Compound; Symmetry; Case; Theory; Remark; Result
Fe2O(PO4); C2/c; -; r²SCAN+U; -; formation energy -2.1 eV per atom
Sn2AsTe; R-3m; -; r²SCAN+rVV10; -; formation energy -0.2 eV per atom
L12 TiPt₃; Pm-3m; -; r2SCAN; -; "shear modulus 117 GPa; Young's modulus 306 GPa"
tetragonal Nb₅Rh₅GaGe₄; I-4; -; r2SCAN; -; formation energy -0.6 eV per atom
rhombohedral Ba₂BiI(0001) surface; R-3m; -; r2SCAN; -; ionization energy 4.1 eV
monoclinic Na₁₅AuMo₈O₃₂; C2/m; -; r2SCAN; -; "density 4.00 g/cm³; energy above competing phases 26 meV/atom; cohesive energy 4.93 eV/atom"
trigonal Fe₂Co; P-3m1; -; r²SCAN, from the Fermi surface; -; mean plasma frequency 6.05 eV
rhombohedral NaSr₂Hf₄Zn₁₂; R3m; -; r²SCAN+rVV10; -; magnetic moment 0.0 μB per atom
monoclinic K₃ScBr₆; C2/c; -; r²SCAN+rVV10; -; volume 34 Å³ per atom
trigonal BaSnTeO₆; P312; -; HSE06; -; "theoretical least direct gap 4.65 eV; theoretical band gap with spin-orbit coupling 4.56 eV"
Cs2LaSb4O12F; R-3; -; HSE06; -; theoretical band gap 4.1 eV
Sr5Rh16O32; P1; -; r2SCAN; the magnetic order is undecided; "largest atomic moment 0.18 μB; magnetisation 0.00 T; size of the spin polarisation at Fermi level 1 %; lead of parallel spins over the best other order -2 meV per magnetic atom"
orthorhombic NaMgSF; Pnma; -; r2SCAN; -; bulk modulus 42 GPa
CrB-type HfAl(021) surface; Cmcm; -; r2SCAN; -; work function 4.5 eV
Sc4NbC4Br; R-3m; -; r2SCAN; -; formation energy -0.9 eV per atom
tetragonal V₂Re; I4/mmm; -; r2SCAN; -; theoretical band gap 0.0 eV
cubic MnCoOsAl; F-43m; -; r2SCAN; -; "density 10.84 g/cm³; energy above competing phases 16 meV/atom; cohesive energy 5.25 eV/atom; states at Fermi level 0.42 per eV per atom"
tetragonal Li₂SrRuSi; P4/nmm; -; r2SCAN; -; formation energy -0.4 eV per atom
ZrSn2Se4; Pnma; -; rev-vdW-DF2; -; "density 5.71 g/cm³; energy above competing phases 34 meV/atom"
Sc6ThHf7N14; R-3; -; r2SCAN; -; theoretical band gap 0.0 eV
monoclinic CuGeO₃; C2/m; -; r²SCAN+U+rVV10; -; formation energy -1.4 eV per atom
Ag2Ru2O7; Fd-3m; neutral O vacancy, O-rich; r²SCAN+U; -; formation energy 1.2 eV
orthorhombic HoPt(211) surface; Pnma; -; r2SCAN; -; work function 3.4 eV
cubic ordered Hf₀.₇₅Zr₀.₂₅C; Pm-3m; -; r2SCAN; -; formation energy -1.1 eV per atom
Ti7O11N2; C2/m; -; HSE06; -; "theoretical least direct gap 2.58 eV; density 3.94 g/cm³; energy above competing phases 36 meV/atom"
tetragonal NaLa₂Sb₂TeSeI(001) surface; P4/nmm; -; r²SCAN+rVV10; -; work function 4.0 eV
NaAgGeF6; P-31c; -; HSE06; -; theoretical band gap 4.8 eV
monoclinic Lu₂ScAlO₆; P2₁/c; -; HSE06; -; magnetic moment 0.0 μB per atom
rhombohedral Co₃Cu; R-3m; -; r2SCAN; -; bulk modulus 198 GPa
Na3LiMo6Se8; P-1; -; r²SCANh; -; "theoretical least direct gap 1.93 eV; theoretical band gap with spin-orbit coupling 1.83 eV; density 5.88 g/cm³; energy above competing phases -9 meV/atom"
Co5Pt4Ge; P4/m; (100) surface; r2SCAN; -; work function 4.8 eV
Nb3VO10; P-4; -; HSE06; -; theoretical band gap 3.5 eV